r²SCAN+rVV10 predicts that ZrO₂ (polar orthorhombic Pca2₁) doped with La on 6.25% of the cation sublattice and charge-balanced by vacancies on 1.56% of O sites ((001) film at -3% biaxial strain, one quasi-random Zr30La2O63 cell, uniform polarization reversal with the polar and spacer layers swapping roles) (remark: this method missed its lab check; real films switch at far lower fields) has an intrinsic coercive field from the maximum slope of the switching path, forward of 9.2 MV/cm and a homogeneous-switching coercive field from the path's steepest slope, backward of 3.1 MV/cm. r²SCAN+rVV10//rev-vdW-DF2 gives CH₃CH(ads) → CH₃(ads) + CH(ads) on ScSi(010) (Sc/Si termination, cell axes c < a < b) (remark: the same calculation in rev-vdW-DF2 missed its lab check) an activation energy (Ea) relative to the adsorbed reactant state of 0.96 eV. optB86b-vdW on r²SCAN geometries predicts that vacancy-mediated migration of tungsten in trinickel silicide (space group Pm3̄m) (on Ni's site, paired with a vacancy of Ni) (remark: the same calculation in r2SCAN missed its lab check; an upper bound) has an activation energy of diffusion at a fixed vacancy concentration of 0.67 eV. RPBE//rev-vdW-DF2 gives the reaction Si2H6* → SiH3SiH2* + H* on Ni/Si-terminated NiSi(111) precovered with 6.9 Cl per nm² (1.16 nm² cell) (remark: the layer rearranges into a higher form than its reference, and a lower one may exist; the surface itself rearranges) a reverse barrier referenced to the products adsorbed separately of 0.41 eV. r2SCAN meta-GGA predicts that an Al atom (bonded to 1 O at 1.86 Å and 7 Ti at 2.79 to 3.07 Å; bonded to the added O; in the electrode's outer plane) at interstitial O (1.9 Å into the monoclinic HfO2(001) from the electrode's outer plane) in a stack of monoclinic HfO₂(001) sandwiched between Ti₃AlC(001) electrodes (remark: one small model of the interface; the stack's own moments are left out) has a Bader charge on Al in the ground state of -0.20 e. PBEsol on r²SCAN geometries predicts that silver in an interstitial position in dinickel silicide (space group Pnma) (remark: not checked against measurements; the whole cell distorts, so it may depend on the cell's size; it pushes an atom of Ni off its site) has an E_sol(Ag) vs. bulk Ag of 4.77 eV. HISS predicts that Mn on Si's site in Si2N2O (space group Cmc21) (net spin 2 μB at charge +1 and 3 μB at charge 0) has a configuration-coordinate difference ΔQ between the q = +1 and q = 0 equilibrium geometries of 1.71 amu^½ Å and a maximum atomic displacement between charge states +1 and 0 of 0.27 Å. ωB97M-V/SMD//B3LYP-D4 predicts that the aqueous cleavage of the Si-N bond of Si(NHSiH3)2F-NHSiH3 (a cluster model of silicon nitride) by HF with H3PO4 (3 further explicit waters, etchant at 1 mol/L, its parts already together, associative path) (remark: this method missed its lab check) has a free energy of the adduct INT4 relative to the isolated reactants at 25 °C of -5.9 kJ/mol and a Gibbs free energy of the fifth intermediate (adduct) relative to the separated reactants at 25 °C of -50.6 kJ/mol. HSE06 hybrid DFT gives a near-interface O_i at the GaN(0001)/HfO₂ interface (0.5 Å into the GaN from interface 1, the Ga face, (0001), of GaN against HfO2, bonded to 4 Ga at charge +1, bonded to 1 Ga + 1 Hf + 1 N at charge 0, Fermi level at the VBM of GaN, against O2 molecules) (remark: one site in one model; includes a wider rearrangement of the stack; the defect moves or rebonds away from this site; its depth differs with its charge; not checked against measurements) a formation energy of the +1 charge state of -0.76 eV. PBEsol on HSE06 geometries predicts that an indium antisite on the phosphorus site in zinc blende indium phosphide (space group F4̄3m) (charge -1, spin 1/2, about Cs symmetry, nucleus: In with 3 P at 2.54 to 2.56 Å and 1 In at 2.79 Å, 2.79 Å from the atom with the most spin) has a spin density integrated over the atom's Voronoi cell of 0.192 electrons. HSE06 hybrid DFT predicts that a tantalum substitutional on cadmium in ordered Mg₀.₇₅Cd₀.₂₅Te (space group P4̄3m) (an ordered alloy) (remark: spin-orbit coupling matters here, and is left out; less sure for a partly filled d or f shell; a charge may not be stable; the host's gap may be too narrow) has a (3+/2+) defect level above the top of the valence band of 0.10 eV and a (3+/2+) defect level below the bottom of the conduction band of 2.65 eV. r²SCAN ΔSCF on r²SCAN+rVV10 geometries gives an I atom (bonded to H, and to Ti of the surface) of intact adsorbed HI on clean TiN(100) (coverage 0.86 per nm²) (remark: not checked against measurements; at best metastable, as a reacted form is lower) a ΔBE(I 3d5/2) vs. I bonded to H in HI(g) (adsorbate-free surface work function Φ added) of -3.52 eV, an I 3d5/2 BE shift, initial-state part (adsorbate-free surface WF added, reference: I bonded to H in gas-phase HI) of 0.18 eV and an electronic relaxation part of the work-function-corrected iodine 3d5/2 XPS shift vs. I attached to H in HI vapour (Φ of the adsorbate-free surface added) of -3.70 eV.